First-principles data

ScMg₂PO₂ (space group I4/mmm) by SevenNet-l3i5 (machine-learned potential) -> volume 13.7 Å³/atom
Ni₆TaHf (space group P-6m2), (11-20)-plane biaxial strain: +1% by DFT (PBEsol) -> electronic DOS in a window of about ±0.2 eV centered on the Fermi energy 0.465 states/eV per atom, strain energy Es 2.893 meV atom⁻¹, average of the two in-plane principal stresses (tension taken as positive) 3.988 GPa
GaTlSeTe (space group Pm) by DFT (PBEsol) -> energy relative to the ordered Fmmm structure 0.025 meV atom⁻¹
SnSi4Ge5 (space group I-4), +1% uniaxial strain along [100] by r2SCAN meta-GGA -> calculated smallest valence-to-conduction band gap at the same k-point 1.494 eV